{"formula": "FeRbSbF6", "sg": "P1", "xc": "r2SCAN+U", "ΔE_f [eV/atom]": -2.60}
{"formula": "GaFeLi2O4", "sg": "P2/m", "xc": "r2SCAN+U", "ΔE_f [eV/atom]": -2.08}